In2AlCu3Y3 [Amm2] | optB88-vdW (remark: doubtful: it includes the strain energy of another functional's geometry) | mixing enthalpy with respect to P-62m YCuIn and P-62m YCuAl -0.471 meV atom⁻¹